First-principles data

Calculations on beta-Ge3N4(10-10) surface (13.9 Å slab) with LAK yield an E_vac − E_VBM of 7.18 eV.
With PBEsol+D3, we obtain for Al3B2As5(100) surface [No. 44] (3.7 Å slab) an E_vac − E_VBM of 5.34 eV.
Calculations on Sr2TeBr2(11-20) surface [No. 164] (7.1 Å slab) with WC yield an E_vac − E_VBM of 4.58 eV.
With GGA-PBEsol, we obtain for the (100) surface of InAlTe3 [P21/c] (12.4 Å film) an E_vac − E_VBM of 5.41 eV.
Calculations on ZnMg2S2Se(100) surface [No. 36] (17.9 Å slab) with r²SCAN yield an E_vac − E_VBM of 6.19 eV.
Calculations on In4ZnP4S(11-20) surface [No. 160] (4.1 Å slab) with HSE yield an E_vac − E_VBM of 5.86 eV.
Calculations on the (001) face of cesium indium bromide CsInBr2 [No. 15] (16.7 Å slab) with r²SCAN yield an E_vac − E_VBM of 4.57 eV.
Calculations on the (111) face of rubidium rhenium iodide Rb2ReI6 [No. 225] (13.0 Å slab) with LDA (remark: not the ground state) yield an E_vac − E_VBM of 5.45 eV.
With PBEsol+D3(BJ), we obtain for a nanosheet of GaSBr [No. 31] (number of layers: 1) an E_vac − E_VBM of 6.68 eV.
Calculations on AlGa2AsTe3(010) surface [No. 8] (10.2 Å slab) with GGA-PBEsol yield an E_vac − E_VBM of 4.85 eV.
Calculations on the (010) surface of CdZn3Se2Te2 [Cm] (8.4 Å film) with r2SCAN+D3(BJ) yield an E_vac − E_VBM of 5.80 eV.
Calculations on the (010) surface of KCaBrI2 [P21/m] (6.9 Å film) with GGA-PBEsol yield an E_vac − E_VBM of 6.06 eV.
With r²SCAN, we obtain for the (010) face of manganese titanium sulfide Mn2TiS4 [No. 12] (6.6 Å slab) (remark: doubtful) an E_vac − E_VBM of 5.44 eV.
With r2SCAN+D3(BJ), we obtain for a nanosheet of SnCdSeTe [No. 160] (number of layers: 1) (remark: doubtful) an E_vac − E_VBM of 4.77 eV.
Calculations on the point defect S_Se (site 1 of 2) in a sheet of ReSeTe (site fraction 1/12) with HSE (remark: doubtful) yield an E_vac − E_VBM of 5.30 eV.
With WC, we obtain for a nanosheet of As2S2Se an E_vac − E_VBM of 5.43 eV.
Calculations on the (10-11) face of magnesium zinc nitride MgZn2N2 [No. 164] (7.7 Å slab) with PBEsol+D3 yield an E_vac − E_VBM of 3.83 eV.
Calculations on the (010) face of magnesium telluride MgTe2 [No. 58] (14.1 Å slab) with LDA yield an E_vac − E_VBM of 4.92 eV.
With HSE, we obtain for the (10-11) face of yttrium scandium oxide YScO3 [No. 148] (4.5 Å slab) an E_vac − E_VBM of 4.78 eV.
With vdW-DF3-opt1, we obtain for the (010) face of rubidium potassium iodide RbK2I3 [No. 71] (10.7 Å slab) an E_vac − E_VBM of 5.74 eV.
Calculations on In3P2As(100) surface [No. 5] (12.6 Å slab) with HSEsol yield an E_vac − E_VBM of 5.46 eV.
With r²SCAN, we obtain for Zn2HgS2Se(11-20) surface [No. 156] (6.0 Å slab) an E_vac − E_VBM of 6.01 eV.
With r²SCAN, we obtain for the (100) face of lanthanum bismuth oxide LaBiO3 [No. 62] (12.9 Å slab) an E_vac − E_VBM of 5.51 eV.
Calculations on the (11-20) face of lead selenide PbSe [No. 194] (6.3 Å slab) with mTASK yield an E_vac − E_VBM of 4.00 eV.
With GGA-PBEsol, we obtain for Ga2InPSb2(010) surface [No. 8] (8.5 Å slab) an E_vac − E_VBM of 4.72 eV.
With HSE, we obtain for a film with its surfaces parallel to the (10-10) planes of magnesium scandium tin oxide MgSc2SnO6 (~9 Å thick, indexed on the ordered crystal's axes) an E_vac − E_VBM of 6.17 eV.
With GGA-PBEsol, we obtain for the (100) surface of Ga3Al2P5 [C2] (12.9 Å film) an E_vac − E_VBM of 4.97 eV.
Calculations on AlInSbAs(11-20) surface [No. 156] (17.3 Å slab) with r²SCAN yield an E_vac − E_VBM of 5.05 eV.
With SCAN+rVV10, we obtain for AlBaSiF(101) surface [No. 129] (11.5 Å slab) an E_vac − E_VBM of 3.88 eV.
Calculations on the (100) surface of Rb2CuAuCl6 [I4/mmm] (14.0 Å film) with r2SCAN+D3(BJ) yield an E_vac − E_VBM of 6.11 eV.
Calculations on the (11-20) face of magnesium lead tin selenide MgPbSnSe3 [No. 156] (6.2 Å slab) with mTASK yield an E_vac − E_VBM of 4.35 eV.
With HSE, we obtain for ordered Ge0.75Si0.25(110) surface [No. 11] (d_slab = 10.1 Å, hydrogen termination) an E_vac − E_VBM of 4.88 eV.